{"formula": "gaseous AlH(OEt)", "case": "name: ethoxohydridoaluminium", "xc": "binary-encounter-Bethe (BEB) theory on Hartree-Fock orbitals with an ωB97M-V threshold", "remark": "not checked against measurements", "total electron-impact ionization cross section Q_ion(50 eV) [Å²]": 9.88, "total electron-impact ionization cross section Q_ion(70 eV) [Å²]": 10.3, "total electron-impact ionization cross section Q_ion(100 eV) [Å²]": 9.98, "total electron-impact ionization cross section Q_ion(200 eV) [Å²]": 7.84, "total electron-impact ionization cross section Q_ion(500 eV) [Å²]": 4.57, "total electron-impact ionization cross section Q_ion(1000 eV) [Å²]": 2.77}
{"formula": "gaseous Rh(Me-amd)(CO)2", "case": "name: dicarbonyl(N,N'-dimethylacetamidinato)rhodium", "xc": "binary-encounter-Bethe (BEB) theory on Hartree-Fock orbitals with an ωB97M-V threshold", "remark": "not checked against measurements; Hartree-Fock's electronic state may differ from DFT's", "total electron-impact ionization cross section Q_ion(50 eV) [Å²]": 21.7, "total electron-impact ionization cross section Q_ion(70 eV) [Å²]": 23.7, "total electron-impact ionization cross section Q_ion(100 eV) [Å²]": 23.8, "total electron-impact ionization cross section Q_ion(200 eV) [Å²]": 19.7, "total electron-impact ionization cross section Q_ion(500 eV) [Å²]": 12.0, "total electron-impact ionization cross section Q_ion(1000 eV) [Å²]": 7.38}
{"formula": "gaseous Ru(EtCp)2", "case": "name: bis(ethylcyclopentadienyl)ruthenium", "xc": "binary-encounter-Bethe (BEB) theory on Hartree-Fock orbitals with an ωB97M-V threshold", "remark": "not checked against measurements; Hartree-Fock's electronic state may differ from DFT's", "total electron-impact ionization cross section Q_ion(50 eV) [Å²]": 35.6, "total electron-impact ionization cross section Q_ion(70 eV) [Å²]": 37.7, "total electron-impact ionization cross section Q_ion(100 eV) [Å²]": 36.7, "total electron-impact ionization cross section Q_ion(200 eV) [Å²]": 29.2, "total electron-impact ionization cross section Q_ion(500 eV) [Å²]": 17.1, "total electron-impact ionization cross section Q_ion(1000 eV) [Å²]": 10.4}
{"formula": "gaseous NbO", "case": "name: niobium monoxide", "xc": "binary-encounter-Bethe (BEB) theory on Hartree-Fock orbitals with an ωB97M-V threshold", "remark": "not checked against measurements; Hartree-Fock's electronic state may differ from DFT's", "total electron-impact ionization cross section Q_ion(50 eV) [Å²]": 6.71, "total electron-impact ionization cross section Q_ion(70 eV) [Å²]": 6.87, "total electron-impact ionization cross section Q_ion(100 eV) [Å²]": 6.60, "total electron-impact ionization cross section Q_ion(200 eV) [Å²]": 5.26, "total electron-impact ionization cross section Q_ion(500 eV) [Å²]": 3.13, "total electron-impact ionization cross section Q_ion(1000 eV) [Å²]": 1.91}
{"formula": "gaseous ZrCl(OH)", "case": "name: chloro(hydroxo)zirconium", "xc": "binary-encounter-Bethe (BEB) theory on Hartree-Fock orbitals with an ωB97M-V threshold", "remark": "not checked against measurements; its ionization threshold is unsure; Hartree-Fock's electronic state may differ from DFT's; a ground state's spin is unsure", "total electron-impact ionization cross section Q_ion(50 eV) [Å²]": 9.64, "total electron-impact ionization cross section Q_ion(70 eV) [Å²]": 9.97, "total electron-impact ionization cross section Q_ion(100 eV) [Å²]": 9.59, "total electron-impact ionization cross section Q_ion(200 eV) [Å²]": 7.54, "total electron-impact ionization cross section Q_ion(500 eV) [Å²]": 4.42, "total electron-impact ionization cross section Q_ion(1000 eV) [Å²]": 2.68}
{"formula": "gaseous LaCl", "case": "name: lanthanum monochloride", "xc": "binary-encounter-Bethe (BEB) theory on Hartree-Fock orbitals with an ωB97M-V threshold", "remark": "not checked against measurements; its ionization threshold is unsure; Hartree-Fock's electronic state may differ from DFT's; a ground state's spin is unsure; spin-contaminated", "total electron-impact ionization cross section Q_ion(50 eV) [Å²]": 11.4, "total electron-impact ionization cross section Q_ion(70 eV) [Å²]": 10.9, "total electron-impact ionization cross section Q_ion(100 eV) [Å²]": 9.90, "total electron-impact ionization cross section Q_ion(200 eV) [Å²]": 7.17, "total electron-impact ionization cross section Q_ion(500 eV) [Å²]": 3.95, "total electron-impact ionization cross section Q_ion(1000 eV) [Å²]": 2.33}
{"formula": "gaseous MoO2(Me-amd)2", "case": "name: bis(N,N'-dimethylacetamidinato)dioxomolybdenum", "xc": "binary-encounter-Bethe (BEB) theory on Hartree-Fock orbitals with an ωB97M-V threshold", "remark": "not checked against measurements; Hartree-Fock's electronic state may differ from DFT's", "total electron-impact ionization cross section Q_ion(50 eV) [Å²]": 30.6, "total electron-impact ionization cross section Q_ion(70 eV) [Å²]": 33.3, "total electron-impact ionization cross section Q_ion(100 eV) [Å²]": 33.2, "total electron-impact ionization cross section Q_ion(200 eV) [Å²]": 27.2, "total electron-impact ionization cross section Q_ion(500 eV) [Å²]": 16.4, "total electron-impact ionization cross section Q_ion(1000 eV) [Å²]": 10.0}
{"formula": "gaseous MoCpF2", "case": "name: (cyclopentadienyl)difluoromolybdenum", "xc": "binary-encounter-Bethe (BEB) theory on Hartree-Fock orbitals with an ωB97M-V threshold", "remark": "not checked against measurements; Hartree-Fock's electronic state may differ from DFT's; a ground state's spin is unsure", "total electron-impact ionization cross section Q_ion(50 eV) [Å²]": 14.5, "total electron-impact ionization cross section Q_ion(70 eV) [Å²]": 15.9, "total electron-impact ionization cross section Q_ion(100 eV) [Å²]": 16.1, "total electron-impact ionization cross section Q_ion(200 eV) [Å²]": 13.5, "total electron-impact ionization cross section Q_ion(500 eV) [Å²]": 8.29, "total electron-impact ionization cross section Q_ion(1000 eV) [Å²]": 5.13}
{"formula": "gaseous HfCp2(OH)", "case": "name: bis(cyclopentadienyl)(hydroxo)hafnium", "xc": "binary-encounter-Bethe (BEB) theory on Hartree-Fock orbitals with an ωB97M-V threshold", "remark": "not checked against measurements; Hartree-Fock's electronic state may differ from DFT's", "total electron-impact ionization cross section Q_ion(50 eV) [Å²]": 26.6, "total electron-impact ionization cross section Q_ion(70 eV) [Å²]": 28.0, "total electron-impact ionization cross section Q_ion(100 eV) [Å²]": 27.2, "total electron-impact ionization cross section Q_ion(200 eV) [Å²]": 21.6, "total electron-impact ionization cross section Q_ion(500 eV) [Å²]": 12.7, "total electron-impact ionization cross section Q_ion(1000 eV) [Å²]": 7.69}
{"formula": "gaseous HfCl(NMe2)2", "case": "name: chlorobis(dimethylamido)hafnium", "xc": "binary-encounter-Bethe (BEB) theory on Hartree-Fock orbitals with an ωB97M-V threshold", "remark": "not checked against measurements; Hartree-Fock's electronic state may differ from DFT's", "total electron-impact ionization cross section Q_ion(50 eV) [Å²]": 21.7, "total electron-impact ionization cross section Q_ion(70 eV) [Å²]": 22.9, "total electron-impact ionization cross section Q_ion(100 eV) [Å²]": 22.2, "total electron-impact ionization cross section Q_ion(200 eV) [Å²]": 17.6, "total electron-impact ionization cross section Q_ion(500 eV) [Å²]": 10.3, "total electron-impact ionization cross section Q_ion(1000 eV) [Å²]": 6.22}
{"formula": "gaseous Sb(NMe2)", "case": "name: (dimethylamido)antimony", "xc": "binary-encounter-Bethe (BEB) theory on Hartree-Fock orbitals with an ωB97M-V threshold", "remark": "not checked against measurements; a ground state's spin is unsure", "total electron-impact ionization cross section Q_ion(50 eV) [Å²]": 12.3, "total electron-impact ionization cross section Q_ion(70 eV) [Å²]": 12.5, "total electron-impact ionization cross section Q_ion(100 eV) [Å²]": 11.9, "total electron-impact ionization cross section Q_ion(200 eV) [Å²]": 9.08, "total electron-impact ionization cross section Q_ion(500 eV) [Å²]": 5.18, "total electron-impact ionization cross section Q_ion(1000 eV) [Å²]": 3.10}
{"formula": "gaseous Ni(CO)3(NCMe)", "case": "name: (acetonitrile)tricarbonylnickel", "xc": "binary-encounter-Bethe (BEB) theory on Hartree-Fock orbitals with an ωB97M-V threshold", "remark": "not checked against measurements; its ionization threshold is unsure; Hartree-Fock's electronic state may differ from DFT's", "total electron-impact ionization cross section Q_ion(50 eV) [Å²]": 14.5, "total electron-impact ionization cross section Q_ion(70 eV) [Å²]": 16.5, "total electron-impact ionization cross section Q_ion(100 eV) [Å²]": 17.2, "total electron-impact ionization cross section Q_ion(200 eV) [Å²]": 15.3, "total electron-impact ionization cross section Q_ion(500 eV) [Å²]": 9.95, "total electron-impact ionization cross section Q_ion(1000 eV) [Å²]": 6.33}
{"formula": "gaseous MoCl(OMe)", "case": "name: chloro(methoxo)molybdenum", "xc": "binary-encounter-Bethe (BEB) theory on Hartree-Fock orbitals with an ωB97M-V threshold", "remark": "not checked against measurements; Hartree-Fock's electronic state may differ from DFT's", "total electron-impact ionization cross section Q_ion(50 eV) [Å²]": 11.5, "total electron-impact ionization cross section Q_ion(70 eV) [Å²]": 12.3, "total electron-impact ionization cross section Q_ion(100 eV) [Å²]": 12.0, "total electron-impact ionization cross section Q_ion(200 eV) [Å²]": 9.69, "total electron-impact ionization cross section Q_ion(500 eV) [Å²]": 5.76, "total electron-impact ionization cross section Q_ion(1000 eV) [Å²]": 3.51}
{"formula": "gaseous Rh(acac)(C2H4)2", "case": "name: (acetylacetonato)bis(ethylene)rhodium", "xc": "binary-encounter-Bethe (BEB) theory on Hartree-Fock orbitals with an ωB97M-V threshold", "remark": "not checked against measurements; Hartree-Fock's electronic state may differ from DFT's", "total electron-impact ionization cross section Q_ion(50 eV) [Å²]": 27.9, "total electron-impact ionization cross section Q_ion(70 eV) [Å²]": 30.0, "total electron-impact ionization cross section Q_ion(100 eV) [Å²]": 29.7, "total electron-impact ionization cross section Q_ion(200 eV) [Å²]": 24.2, "total electron-impact ionization cross section Q_ion(500 eV) [Å²]": 14.5, "total electron-impact ionization cross section Q_ion(1000 eV) [Å²]": 8.85}
{"formula": "gaseous Ir(MeCp)(CO)2", "case": "name: dicarbonyl(methylcyclopentadienyl)iridium", "xc": "binary-encounter-Bethe (BEB) theory on Hartree-Fock orbitals with an ωB97M-V threshold", "remark": "not checked against measurements; Hartree-Fock's electronic state may differ from DFT's", "total electron-impact ionization cross section Q_ion(50 eV) [Å²]": 21.2, "total electron-impact ionization cross section Q_ion(70 eV) [Å²]": 23.0, "total electron-impact ionization cross section Q_ion(100 eV) [Å²]": 22.8, "total electron-impact ionization cross section Q_ion(200 eV) [Å²]": 18.7, "total electron-impact ionization cross section Q_ion(500 eV) [Å²]": 11.3, "total electron-impact ionization cross section Q_ion(1000 eV) [Å²]": 6.90}
{"formula": "gaseous Al(NMe2)2", "case": "name: bis(dimethylamido)aluminium", "xc": "binary-encounter-Bethe (BEB) theory on Hartree-Fock orbitals with an ωB97M-V threshold", "remark": "not checked against measurements", "total electron-impact ionization cross section Q_ion(50 eV) [Å²]": 17.7, "total electron-impact ionization cross section Q_ion(70 eV) [Å²]": 18.7, "total electron-impact ionization cross section Q_ion(100 eV) [Å²]": 18.0, "total electron-impact ionization cross section Q_ion(200 eV) [Å²]": 14.2, "total electron-impact ionization cross section Q_ion(500 eV) [Å²]": 8.24, "total electron-impact ionization cross section Q_ion(1000 eV) [Å²]": 4.98}